Simulation summary

## fluorinated monoclinic HfO2(-111) at a coverage of 18.3 F nm⁻², one impact of a neutral 5 eV F atom, incident at 90° to the surface plane, undeflected path 1.14 Å from F and 1.30 Å from Hf, respectively 1.0 Å above and 0.5 Å below the highest host atom, depth positive below that atom, target temperature 0 K
r²SCAN molecular dynamics results
remark: the total energy wasn't well conserved; one trajectory, not a mean
projectile kinetic energy at 58.3 fs: 0.34 eV
projectile kinetic energy at 100.3 fs: 0.10 eV
projectile kinetic energy at 139.3 fs: 0.16 eV
projectile kinetic energy at 169.3 fs: 0.16 eV
projectile kinetic energy at 211.3 fs: 0.04 eV

## gaseous CoCp(CNMe)⁺, quartet, cation of: (cyclopentadienyl)(methyl isocyanide)cobalt
PBE0-D3(BJ)//ωB97X-D3(BJ) results
remark: the doublet is spin-contaminated, so the true gap may differ much
E_el(doublet) − E_el(quartet): 0.42 eV

## CH3N(CH2)CHCHN(CH2)CH3 adsorbed on δ-Ni2Si(100) (b < a < c setting) with Ni termination
r²SCAN+rVV10//rev-vdW-DF2 results
remark: the same calculation in rev-vdW-DF2 missed its lab check
formation energy referenced to gas-phase CH4, NH3 and H2: 5.80 eV

## W (tungsten) [Im-3m], vacancy-mediated jump of one Ga solute atom into an adjacent vacant W site, jump vector (0.5, 0.5, 0.5) in fractional coordinates, jump length 2.74 Å
r2SCAN meta-GGA results
remark: not checked against measurements
energy barrier E_b: 0.31 eV

## Si (silicon) [Fd-3m], brittle cleavage parallel to the (311) crystallographic plane, fracture between adjacent planes of atoms initially 0.41 Å apart
r2SCAN meta-GGA results
rigid-body separation energy E_sep at a crack opening of 1.4 Å: 3.283 J/m^2
rigid-body separation energy E_sep at a crack opening of 1.9 Å: 3.888 J/m^2
rigid-body separation energy E_sep at a crack opening of 2.6 Å: 4.284 J/m^2
rigid-body separation energy E_sep at a crack opening of 3.6 Å: 4.517 J/m^2
unrelaxed cleavage energy at full separation: 4.549 J/m^2

## one Pb atom on free-standing monolayer 1T-ZrS2 with two S vacancies, one in each face and as close as they can be, where it lands, in a periodic sheet of 46 atoms
r²SCAN+rVV10 results
remark: the spin state depends on the k-mesh
highest occupied eigenvalue aligned to the electrostatic vacuum potential on the atom's side: -4.94 eV
LUMO energy relative to the vacuum level on the atom's side: -4.82 eV

## Fe_Mo with an adjacent S vacancy in freestanding single-layer 2H-MoS2
r²SCAN+rVV10 + SOC results
remark: such values missed their lab check
double acceptor level (-1/-2) above E_v: 2.40 eV
double acceptor level (-1/-2) below E_c: -0.67 eV
ε(-1/-2) − E_vac: -3.72 eV

## gas-phase dissociative ionization e⁻ + Ru(allyl)2(cod) → Ru(allyl)2 + cod⁺ + 2 e⁻, cod: 1,5-cyclooctadiene
r²SCAN-D4//ωB97X-D3(BJ) results
remark: not checked against measurements; a ground state's spin is unsure
thermochemical threshold at 0 K: 10.66 eV